- TlBi2O6 [P-31m], (0001) surface: DFT (r2SCAN) specific surface energy 0.21 J/m²
- Pt3In2 (0001) [P63/mmc]: DFT (r2SCAN) workfunction 4.78 eV
- Zn4Te3Se [Pmm2]: derived from HSE06, and from the study of doping limits (r2SCAN+rVV10, against HSE06's band edges) energy difference between the n-type and p-type doping limits 2.37 eV
- CuZr4Se8 [F-43m]: DFT (r2SCAN) magnetization M 0.00 μB/atom
- LiVSiO4 [Cmcm]: r2SCAN+U bulk modulus K 158 GPa
- cubic zirconium trialuminide: r2SCAN+rVV10 magnetization M 0.00 μB/atom
- pyrite-type PtSb2 [Pa-3], (100) surface: DFT (r2SCAN) specific surface energy 0.84 J/m²
- SrBi2O6 [P-31m]: G0W0 with the Bethe-Salpeter equation (from r2SCAN) (remark: estimated for the indirect exciton, with the direct one at 3.11 eV) calculated G0W0+BSE optical gap 2.91 eV; vs experiment: optical gap 2.0 eV (diffuse reflectance)
- Nb4GaC2 [P63/mmc]: DFT (r2SCAN) formation energy per atom -0.61 eV atom⁻¹
- Zr2Ta3Si4 [Pnma]: DFT (r2SCAN) cell volume per atom 16.5 A^3/atom
- Fe4Co [I4/m], (231) surface: DFT (r2SCAN) specific surface energy 2.73 J/m²
- Ca4Sb2Te (112) [I-42d]: r2SCAN+rVV10 specific surface energy 0.78 J/m²
- ThCu2Al3 [P6/mmm]: DFT (r2SCAN) bulk modulus K 116 GPa
- K5Na3Ta3Nb5O24 [P1]: DFT (r2SCAN) calculated band gap 2.63 eV
- HfIrGa [P-62m]: DFT (r2SCAN) formation energy per atom -0.92 eV atom⁻¹
- Ag16CuIn15Te24Se8 [P1]: r2SCAN+rVV10 (remark: the magnetic order is undecided) magnetization M 0.01 μB/atom